NiPdRu2SiGe3 in No. 6 by hybrid DFT (HSE06) => calculated E_gap 0.00 eV
NbNi3 intermetallic in No. 59 by r2SCAN+rVV10+SOC => calculated E_gap 0.00 eV
lead magnesium zinc telluride Pb2MgZnTe4 in No. 6 by hybrid DFT (HSE06) => calculated E_gap 1.60 eV
Mg2Cd8S6TeSe3 in Pm, at 6 GPa by HSEsol => calculated E_gap 1.78 eV
C16H10CdN4O2 in No. 2 by HSE06+D3 => calculated E_gap 3.48 eV
Cu2HgPbSe2Te2 in C2, -3% uniaxial strain along [001] by DFT-PBEsol => calculated E_gap 0.00 eV
Zn2Mg2SSe3 in No. 160, on the lattice of Cd2Zn2SSe3 by hybrid DFT (HSE06) => calculated E_gap 2.55 eV
Cs2Cu2SnTe4 in C222 by AM05 (remark: doubtful: the gap is so narrow that the bands may be crossed or inverted) => calculated E_gap 0.03 eV
CoPtGeSi in Pmc21, +3.6% shear strain between [001] and [100] by hybrid DFT (HSE06) => calculated E_gap 0.00 eV
Sn3Ge2SiN8 in No. 160 by hybrid DFT (HSE06) => calculated E_gap 1.95 eV
Rb3SbBr6 in No. 225, at 6 GPa by DFT (r2SCAN) => calculated E_gap 2.98 eV
zirconium silicide Zr5Si4 in No. 166, +2.25% biaxial strain in the (0001) plane, other dimensions held by DFT-PBEsol => calculated E_gap 0.00 eV
CaMgGa4 intermetallic in No. 191, on the lattice of SrMgGa4 by SCAN+rVV10 => calculated E_gap 0.00 eV
chalcopyrite MgGeP2 by HSE12 => calculated E_gap 2.35 eV; vs experimental value: MgGeP2 (sphalerite, F-43m): band gap = 2.0 eV
molybdenum manganese sulfide MoMn3S4 in No. 215 by DFT (r2SCAN) (remark: doubtful) => calculated E_gap 0.00 eV
C2H6Hg2O6S2 in No. 15, at 6 GPa by HSE06+D3 => calculated E_gap 4.23 eV
Y4Pt4GaSn intermetallic in No. 83 by DFT (r2SCAN) => calculated E_gap 0.00 eV
beta-cristobalite SiO2 in No. 122, +4.5% shear strain between [100] and [001] by DFT (LDA) => calculated E_gap 5.52 eV; vs experimental value: unstrained SiO2 (phase not stated): band gap = 9.0 eV (300 K)
yttrium gallium tin silicide YGaSnSi in No. 123, +2% biaxial strain in the (110) plane by hybrid DFT (HSE06) => calculated E_gap 0.00 eV
ZrMnZn3Hg intermetallic in No. 160, +1.6% uniaxial strain along [0001] by HSE12s => calculated E_gap 0.00 eV
BaCO3 in No. 155 by hybrid DFT (HSE06) => calculated E_gap 5.98 eV
HgMgSi2P4 in No. 82 by HISS => calculated E_gap 2.44 eV
Fe2Mn intermetallic in No. 12, +3% uniaxial strain along [010], other dimensions held by HSE03 => calculated E_gap 0.00 eV
potassium neptunium telluride KNp2Te6 in No. 71, +3% biaxial strain in the (001) plane by hybrid DFT (HSE06) => calculated E_gap 0.00 eV